DFT results

At the r2SCAN meta-GGA level, the (1-10) surface of Cu4Mo5O17 (P-1) (ending in O over Cu, O and 2 O) shows a scalar surface stress ½ Tr f (positive if tensile) of -0.4 N/m. At the r2SCAN meta-GGA level, the (110) face of sodium indium tungstate (NaInW₂O₈) (No. 13) (outermost layer a half-occupied layer of O, subsurface a half-occupied layer of O, WO, In, a half-occupied layer of O and 2 O) shows a scalar surface stress ½ Tr f (positive if tensile) of 0.4 N/m. At the r2SCAN meta-GGA level, the (01-12) surface of AgRuF6 (R-3) (ending in F over 2 F) shows a scalar surface stress ½ Tr f (positive if tensile) of 0.2 N/m. According to r2SCAN+rVV10, the (110) face of anti-Th3P4-type La₄Bi₃ (outermost layer a half-occupied layer of La, subsurface Bi) has a scalar surface stress ½ Tr f (positive if tensile) of 0.4 N/m. At the r2SCAN meta-GGA level, the (101) face of RhPt₄ (No. 87) (outermost layer a half-occupied layer of Rh, subsurface Pt) shows a scalar surface stress ½ Tr f (positive if tensile) of 2.7 N/m. According to r2SCAN+rVV10, the (010) face of Sn₂H₃CPO₃Cl₂ (No. 2) (outermost layer H, subsurface H, HC and SnPOCl) has a scalar surface stress ½ Tr f (positive if tensile) of 0.1 N/m. According to r2SCAN meta-GGA, the (213̄0) face of ErCuSn (No. 194) (outermost layer Cu (out of CuSn), subsurface Sn (out of CuSn) and 2 Er) has a scalar surface stress ½ Tr f (positive if tensile) of 0.4 N/m. At the r2SCAN meta-GGA level, the (100) surface of PrCoGa (Pnma) (ending in Pr over Co) shows a scalar surface stress ½ Tr f (positive if tensile) of 1.4 N/m. At the r2SCAN meta-GGA level, the (101̄1) face of Sc₅Ge₃ (No. 193) (outermost layer a half-occupied layer of Sc, subsurface Ge, Sc, ScGe, Sc, Ge and 2 Sc) shows a scalar surface stress ½ Tr f (positive if tensile) of 0.9 N/m. At the r2SCAN meta-GGA level, the (101) surface of LaCo2B2 (I4/mmm) (ending in B over Co) shows a scalar surface stress ½ Tr f (positive if tensile) of 0.8 N/m. According to r2SCAN meta-GGA, the (100) surface of TiWN2 (P4/mmm) (ending in half a plane of WN over TiN) has a scalar surface stress ½ Tr f (positive if tensile) of 4.3 N/m. At the r2SCAN meta-GGA level, the (010) face of Ti₃Pt₅ (No. 72) (outermost layer a half-occupied layer of Pt, subsurface a half-occupied layer of Pt and Ti) shows a scalar surface stress ½ Tr f (positive if tensile) of 0.3 N/m. At the r2SCAN meta-GGA level, the (010) face of SrIrIn₂ (No. 63) (outermost layer Sr, subsurface 2 In) shows a scalar surface stress ½ Tr f (positive if tensile) of 0.7 N/m. According to r2SCAN meta-GGA, the (210) face of EuAl₂Ge (No. 62) (outermost layer Al, subsurface Ge) has a scalar surface stress ½ Tr f (positive if tensile) of 1.0 N/m. At the r2SCAN meta-GGA level, the (310) surface of W4Mo5 (I4/mmm) (ending in W2Mo over 3 Mo) shows a scalar surface stress ½ Tr f (positive if tensile) of 3.0 N/m. At the r2SCAN+U level, the (101̄0) face of Zn₂Ni₃O₈ (No. 186) (outermost layer a half-occupied layer of O, subsurface O) shows a scalar surface stress ½ Tr f (positive if tensile) of 1.3 N/m.